DFT results

We ran DFT (LDA) on Ni5Cu3In4 (space group P3m1) (at 16 GPa) and found that its electronic DOS in a window of about ±0.4 eV centered on the Fermi energy is 0.501 states/eV per atom.
We ran SCAN on MnAu5 (space group Pmmn) (spins ferromagnetic) and found that its electronic DOS in a window of about ±0.4 eV centered on the Fermi energy is 0.308 states/eV per atom, its spin polarization near the Fermi level is -19.00 % and its largest single-site spin moment (m_max) is 4.285 Bohr magnetons.
We ran DFT (r2SCAN) on Fe3O9ScSr2 (space group #164) and found that its electronic DOS in a window of about ±0.4 eV centered on the Fermi energy is 0.240 states/eV per atom, its spin polarization near the Fermi level is -21.27 % and its largest single-site spin moment (m_max) is 3.463 Bohr magnetons.
When GaPt2S3 (space group #8) (at the lattice parameters of Ni2GaS3) is calculated with hybrid DFT (HSE06), the electronic DOS in a window of about ±0.4 eV centered on the Fermi energy is 0.231 states/eV per atom.